With optPBE-vdW, we obtain for tin replacing manganese in NaMnSi2O6 clinopyroxene (1 of 4 replaced) (remark: doubtful: it includes the strain energy of another functional's geometry) a substitution energy of 0.62 eV. With HSE06, we obtain for iron replacing cobalt in tetragonal Ti4Co (I4/m, No. 87) (1 of 5 replaced) a substitution energy of 0.52 eV. Calculations on iridium replacing ruthenium in orthorhombic Y3RuO7 (C222_1, No. 20) (1 of 4 replaced) with PBEsol (remark: not the ground state; doubtful: the cells may be in different spin or electronic states, so their differences needn't come from the stated change) yield a substitution energy of 0.73 eV. With r2SCAN, we obtain for Zn substituting for Hg (site 1 of 3) in Cd5Hg3Se4Te4 (Pm) (1 in 6) a substitution energy of -0.86 eV.